Simulation summary

AlAs in F$\bar{4}$3m, undissociated screw dislocation, Burgers vector 1/2⟨110⟩, line along ⟨110⟩, core structure: glide set, reconstructed with a double period, dipole array with cores 20 Å apart | r²SCAN (remark: not checked against measurements) | core energy (core radius b): 0.474 eV/Å | line energy (core and elastic parts): 0.841 eV/Å | prelogarithmic elastic factor: 0.336 eV/Å | excess volume per unit length: 2.2 Å³/Å